First-principles data

ilmenite-type zinc metatitanate, Cd-for-Zn substitution, Cd doping level: 25% by evGW@r2SCAN (remark: doubtful: differences from other cells or methods may come from unequal k-meshes, smearings or other settings) -> calculated widest gap in the density of states around E_F 5.877 eV, calculated energy of the lowest unoccupied state relative to the highest occupied state 5.877 eV; vs experiment: undoped ZnTiO3 (R-3): band gap = 3.1 eV
HfCo2Ga (P6_3/mmc, no. 194) by r²SCAN -> a 4.024 angstrom, lattice constant c 7.940 angstrom
ZnBi2O6 (P-31m), (11-20) surface, 10.9 Å film by HSE -> specific surface energy 0.82 J/m²
CoNiSi2 (Pmc2_1, no. 26), (010) surface, t_film = 17.3 Å by MACE-MPA-0 (machine-learned potential) -> specific surface energy 2.96 J/m²
Be2Cl3I (Cm, no. 8), neutral Be vacancy, 36-site supercell by DD-r2SCANH -> calculated energy of the lowest unoccupied state relative to the highest occupied state 4.706 eV
K2PtCl6-type K2RuBr6, Se-for-Br substitution, 1 of 24 replaced by LDA -> near-Fermi-level density of states (DOS, window half-width ≈ 0.4 eV) 0.548 states/eV per atom, spin polarisation near the Fermi level -40.43 %, total magnetization of the cell 4.998 μ_B, largest local magnetic moment (spin contribution) 1.346 μ_B
CrPt2Pd (P4/mmm, no. 123), Mn-for-Cr substitution, 1 of 8 replaced by GGA-PBEsol -> energy of substitution -0.34 eV
Zr3TiN4 (I4/mmm, no. 139), (100) surface, t_film = 11.2 Å by GGA-PBEsol -> specific surface energy 1.54 J/m²
barium hexaboride (Pm-3m, no. 221), neutral native B interstitial, 28-atom supercell, B-rich conditions by SG4 (remark: doubtful: it includes the strain energy of another functional's geometry) -> energy of formation 3.56 eV
Cs2PdSe2 (Pbam, no. 55) by vdW-DF3-opt1 -> direction-averaged hole mass m_h (harmonic mean) 0.909 m₀
Mo3S2Se3Te (Cm, no. 8) by HSE06+D3(BJ) (remark: doubtful: it includes the strain energy of another functional's geometry) -> formation enthalpy -0.75 eV atom⁻¹
Y2Ni2Se (R-3m, no. 166), (10-11) surface, t_film = 13.4 Å by HSE -> magnetic moment per atom 0.10 μB per atom
Y2Cu3InGa4 (P-4m2, no. 115) by r2SCAN+SOC -> near-Fermi-level density of states (DOS, window half-width ≈ 0.4 eV) 0.339 states/eV per atom
Fe4Co3PtNi2 (Amm2, no. 38) by GGA-PBEsol -> calculated band gap E_g 0.00 eV
bcc silver by GGA-PBEsol -> reflectance at 589 nm 93.54 %, refractive index n (λ = 589 nm) 0.124; vs experiment: Ag (Fm-3m): refractive index = 0.075 (at 700 nm)
Bi2Si2O7 (C2/m, no. 12), (110) surface, t_film = 11.1 Å by r2SCAN+D3(BJ)-ATM -> specific surface energy 0.73 J/m²